First-principles data

Calculations on Sc11Ru4 (#225) with r2SCAN, for the best-conducting or the mean polarisation (remark: above a zero of ε1 at 1.02 eV that is too damped to count) yield a lowest plasmon energy for the most conductive or the average polarisation of 10.10 eV.
Calculations on Nb8V (#139) with r2SCAN, for the best-conducting or the mean polarisation (remark: above a zero of ε1 at 3.89 eV that is too damped to count) yield a lowest plasmon energy for the most conductive or the average polarisation of 10.70 eV.
With r2SCAN, for the best-conducting or the mean polarisation, we obtain for Fe7Ni5 (P4/mmm) (remark: above a zero of ε1 at 1.29 eV that is too damped to count) a lowest plasmon energy for the most conductive or the average polarisation of 12.07 eV.
With r2SCAN, for the best-conducting or the mean polarisation, we obtain for Ti3MoGa2 (#164) (remark: above a zero of ε1 at 0.29 eV that is too damped to count) a lowest plasmon energy for the most conductive or the average polarisation of 18.03 eV.
With r2SCAN, for the best-conducting or the mean polarisation, we obtain for La5GaSn2 (I4/mcm) (remark: above a zero of ε1 at 0.71 eV that is too damped to count) a lowest plasmon energy for the most conductive or the average polarisation of 12.15 eV.
Calculations on V5Ge3 (#140) with r2SCAN, for the best-conducting or the mean polarisation (remark: above a zero of ε1 at 3.47 eV that is too damped to count) yield a lowest plasmon energy for the most conductive or the average polarisation of 20.11 eV.
Calculations on 2H-TaS2 (#194) (wavelength: 500, thickness: 10) with r2SCAN, for the best-conducting or the mean polarisation yield a lowest plasmon energy for the most conductive or the average polarisation of 1.12 eV.
Calculations on BaPtGaSn2 (#107) with r2SCAN, for the best-conducting or the mean polarisation (remark: above a zero of ε1 at 0.98 eV that is too damped to count) yield a lowest plasmon energy for the most conductive or the average polarisation of 12.62 eV.
With r2SCAN, for the best-conducting or the mean polarisation, we obtain for Ti3Si4 (#63) (remark: above a zero of ε1 at 1.12 eV that is too damped to count) a lowest plasmon energy for the most conductive or the average polarisation of 19.09 eV.
Calculations on Dy6Ni2Ga (#71) with r2SCAN, for the best-conducting or the mean polarisation (remark: above a zero of ε1 at 0.75 eV that is too damped to count) yield a lowest plasmon energy for the most conductive or the average polarisation of 13.30 eV.
With r2SCAN, for the best-conducting or the mean polarisation, we obtain for Pr2NdSi4 (Immm) (remark: above a zero of ε1 at 0.97 eV that is too damped to count) a lowest plasmon energy for the most conductive or the average polarisation of 14.31 eV.
Calculations on Y4C5 (#55) with r2SCAN, for the best-conducting or the mean polarisation (remark: above a zero of ε1 at 1.51 eV that is too damped to count) yield a lowest plasmon energy for the most conductive or the average polarisation of 12.60 eV.
With r2SCAN, for the best-conducting or the mean polarisation, we obtain for LuMoSi (#62) (remark: above a zero of ε1 at 0.60 eV that is too damped to count) a lowest plasmon energy for the most conductive or the average polarisation of 18.00 eV.
With r2SCAN, for the best-conducting or the mean polarisation, we obtain for Zr3GeO (#63) (remark: above a zero of ε1 at 1.79 eV that is too damped to count) a lowest plasmon energy for the most conductive or the average polarisation of 17.28 eV.
Calculations on PrY3Zn2 (#11) with r2SCAN, for the best-conducting or the mean polarisation (remark: above a zero of ε1 at 0.95 eV that is too damped to count) yield a lowest plasmon energy for the most conductive or the average polarisation of 12.30 eV.
With r2SCAN, for the best-conducting or the mean polarisation, we obtain for Ti3SiN2 (#194) (remark: above a zero of ε1 at 0.37 eV that is too damped to count) a lowest plasmon energy for the most conductive or the average polarisation of 16.01 eV.
Calculations on Cu4BiP10 (#160) with r2SCAN, for the best-conducting or the mean polarisation (remark: above a zero of ε1 at 0.57 eV that is too damped to count) yield a lowest plasmon energy for the most conductive or the average polarisation of 18.38 eV.
Calculations on Ca2Ni2Cu (#64) with r2SCAN+rVV10, for the best-conducting or the mean polarisation yield a lowest plasmon energy for the most conductive or the average polarisation of 7.92 eV.
Calculations on YHf2N3 (#164) with r2SCAN, for the best-conducting or the mean polarisation yield a lowest plasmon energy for the most conductive or the average polarisation of 2.85 eV.
Calculations on Zr2Ni (#139) with r2SCAN, for the best-conducting or the mean polarisation (remark: above a zero of ε1 at 1.24 eV that is too damped to count) yield a lowest plasmon energy for the most conductive or the average polarisation of 16.89 eV.
With r2SCAN+rVV10, for the best-conducting or the mean polarisation, we obtain for SrGa3Ge (I4mm) (wavelength: 633, thickness: 10) a lowest plasmon energy for the most conductive or the average polarisation of 13.27 eV.
With r2SCAN, for the best-conducting or the mean polarisation, we obtain for Zr6MnBi2 (P-62m) (remark: above a zero of ε1 at 0.65 eV that is too damped to count) a lowest plasmon energy for the most conductive or the average polarisation of 16.37 eV.
Calculations on Ti5AlSb2 (#140) with r2SCAN, for the best-conducting or the mean polarisation (remark: above a zero of ε1 at 1.68 eV that is too damped to count) yield a lowest plasmon energy for the most conductive or the average polarisation of 17.73 eV.
Calculations on Sr9Bi3N2 (#123) with r2SCAN+rVV10, for the best-conducting or the mean polarisation (remark: above a zero of ε1 at 0.81 eV that is too damped to count) yield a lowest plasmon energy for the most conductive or the average polarisation of 9.93 eV.